Computed values

When C₁₂H₁₈Fe₃N₄O₁₈ (P1̄, triclinic) is calculated with r2SCAN+U+rVV10, the average QTAIM charge of N is -1.31 e, the average QTAIM charge of H is 0.57 e, the average QTAIM charge of Fe is 1.55 e, the average QTAIM charge of C is 1.09 e and the average QTAIM charge of O is -1.27 e.